compound  space group  theory  remark  net magnetization [μB per atom]
LuYO2(O2)  Cm  r²SCAN  -  0.00
FeLi₄Si₂O₇  Cc  r2SCAN+U  the magnetic order is undecided  0.29
BiNaTe₂  R3̄m  r2SCAN+rVV10  -  0.00
Ga₂S (digallium monosulfide)  P3̄m1  r2SCAN+rVV10  -  0.00
TlTiO₅As  Pna2₁  HSE06  -  0.00
NbMn2Ni9  P4/mmm  r²SCAN  the magnetic order is undecided  0.93
B2 NiMn  -  r²SCAN  -  2.41
NbCu₂AgSe₄  P4̄2m  HSE06  -  0.00
MnCo8  I4/mmm  r²SCAN  -  2.00
Au₃Sr₂As  Fmmm  r2SCAN+rVV10  -  0.00
defect chalcopyrite zinc selenogallate  -  HSE06  -  0.00
CdV₂O₁₀P₂  Fdd2  r2SCAN+U  the magnetic order is undecided  0.13